Computed values

Fr2Na3I2Br3 (C2/m) by DFT (r2SCAN) -> mean distance from the Na site to its first shell of neighbours 3.078 Å